* SrMgZnAl2 [Imm2]: r²SCAN real dielectric function ε_1(633 nm) -0.27, absorptive part ε_2 of the complex permittivity for 633 nm light 29
* LaCo5P2 [Immm]: r²SCAN real dielectric function ε_1(633 nm) -3.1, absorptive part ε_2 of the complex permittivity for 633 nm light 21
* LaRu2Si2 [I4/mmm]: r²SCAN real dielectric function ε_1(633 nm) 7.4, absorptive part ε_2 of the complex permittivity for 633 nm light 17
* La8IrSe4S3 [R-3m]: r²SCAN+rVV10 real dielectric function ε_1(633 nm) 0.32, absorptive part ε_2 of the complex permittivity for 633 nm light 4.1
* SrRh3Sn2 [P6/mmm]: r²SCAN real dielectric function ε_1(633 nm) -9.3, absorptive part ε_2 of the complex permittivity for 633 nm light 15
* PdPtCuGe [F-43m]: r²SCAN real dielectric function ε_1(633 nm) -6.6, absorptive part ε_2 of the complex permittivity for 633 nm light 10
* Y2AlB2 [Cmmm]: r²SCAN real dielectric function ε_1(633 nm) 7.1, absorptive part ε_2 of the complex permittivity for 633 nm light 14
* ScVRh4Ga2 [P4/mmm]: r²SCAN real dielectric function ε_1(633 nm) 4.1, absorptive part ε_2 of the complex permittivity for 633 nm light 22
* MgZr6Zn [P4/mmm]: r²SCAN real dielectric function ε_1(633 nm) -7.1, absorptive part ε_2 of the complex permittivity for 633 nm light 21
* Li5Si2As4 [C2/m]: r²SCAN real dielectric function ε_1(633 nm) 8.9, absorptive part ε_2 of the complex permittivity for 633 nm light 0.56
* Ni12GaSb3 [P4/mmm]: r²SCAN real dielectric function ε_1(633 nm) -12, absorptive part ε_2 of the complex permittivity for 633 nm light 22
* LaScGe3 [P63/mmc]: r²SCAN real dielectric function ε_1(633 nm) 3.0, absorptive part ε_2 of the complex permittivity for 633 nm light 20
* Ag4Zn3Ga [P4/mmm]: r²SCAN real dielectric function ε_1(633 nm) -20, absorptive part ε_2 of the complex permittivity for 633 nm light 15
* LaHf2Ir2 [I4/mmm]: r²SCAN real dielectric function ε_1(633 nm) -0.30, absorptive part ε_2 of the complex permittivity for 633 nm light 23
* Sr2Pt4AgGe3 [P-4m2]: r²SCAN real dielectric function ε_1(633 nm) -6.5, absorptive part ε_2 of the complex permittivity for 633 nm light 11
* TaNb2Mo [P4/mmm]: r²SCAN real dielectric function ε_1(633 nm) -2.1, absorptive part ε_2 of the complex permittivity for 633 nm light 23
* GaHf3N2 [P63/mmc]: r²SCAN real dielectric function ε_1(633 nm) -2.8, absorptive part ε_2 of the complex permittivity for 633 nm light 27
* Ba2PtIn7 [P-4m2]: r²SCAN real dielectric function ε_1(633 nm) -6.1, absorptive part ε_2 of the complex permittivity for 633 nm light 20
* Y2Ir5GaB2 [P4/mbm]: r²SCAN real dielectric function ε_1(633 nm) 10, absorptive part ε_2 of the complex permittivity for 633 nm light 22
* ScCuAl [P-62m]: r²SCAN real dielectric function ε_1(633 nm) -1.8, absorptive part ε_2 of the complex permittivity for 633 nm light 18
* Co2IrAl4 [R-3m]: r²SCAN real dielectric function ε_1(633 nm) -1.9, absorptive part ε_2 of the complex permittivity for 633 nm light 12
* CaAgZn11 [C2/m]: r²SCAN real dielectric function ε_1(633 nm) -17, absorptive part ε_2 of the complex permittivity for 633 nm light 25
* Mg2PdGa8 [P4/mmm]: r²SCAN real dielectric function ε_1(633 nm) -33, absorptive part ε_2 of the complex permittivity for 633 nm light 30
* CuAu6In2 [P42/mnm]: r²SCAN real dielectric function ε_1(633 nm) -18, absorptive part ε_2 of the complex permittivity for 633 nm light 13
* Zr4Rh3Ir [I4/mmm]: r²SCAN real dielectric function ε_1(633 nm) -3.4, absorptive part ε_2 of the complex permittivity for 633 nm light 10
* Pd2Pt3Ga2 [C2/m]: r²SCAN real dielectric function ε_1(633 nm) -6.5, absorptive part ε_2 of the complex permittivity for 633 nm light 22
* RuTaO4 [I41md]: r²SCAN real dielectric function ε_1(633 nm) 8.2, absorptive part ε_2 of the complex permittivity for 633 nm light 0.55
* Nd4MgRu [F-43m]: r²SCAN real dielectric function ε_1(633 nm) -1.9, absorptive part ε_2 of the complex permittivity for 633 nm light 22
* SrNi2Zn [R3m]: r²SCAN real dielectric function ε_1(633 nm) -0.19, absorptive part ε_2 of the complex permittivity for 633 nm light 14
* BaPd2Si [Cmcm]: r²SCAN real dielectric function ε_1(633 nm) 0.30, absorptive part ε_2 of the complex permittivity for 633 nm light 11
* Sc6Pt5Zn [Immm]: r²SCAN real dielectric function ε_1(633 nm) -6.1, absorptive part ε_2 of the complex permittivity for 633 nm light 7.1
* Ca3Ga2Sn4 [C2/m]: r²SCAN real dielectric function ε_1(633 nm) 9.4, absorptive part ε_2 of the complex permittivity for 633 nm light 22